Calculated properties

Crystal, System, Method, Remark, "Transition-state energy relative to that on the clean surface, both referenced to the gas phase [eV]"
the reaction CH3CH2I* → CH2CH2I* + H* on Mo(110) precovered with 4.5 N(CH3)2 per nm², 1.12 nm² cell, rev-vdW-DF2, "this method missed its lab check on clean surfaces' barriers; the layer rearranges into a higher form than its reference, and a lower one may exist; a lower path, on which other bonds change too, may exist; the clean surface's value is doubtful; a reactant or product has no intact minimum", 1.79
reaction Ir(C2H4)2(acac)* → Ir(C2H4)2* + acac* on Ir(111) precovered with 5.0 C2H5 per nm², "1.61 nm² cell, acac: acetylacetonate", optB88-vdW//rev-vdW-DF2, "the same calculation in rev-vdW-DF2 missed its lab check on clean surfaces' barriers; the barrier may be too high, as the path starts above the reactants' lowest state; DFT didn't follow the whole path; it binds differently on the clean surface", 3.95